Calculated properties

r2SCAN run on Mg2Hg3SeSTe3 in C222_1, on the lattice of Mg2Cd3SeSTe3 finished: computed bandgap energy = 0.66 eV
r2SCAN run on calcium diselenite in C2/c (remark: doubtful) finished: CBM effective mass = 1.77 m₀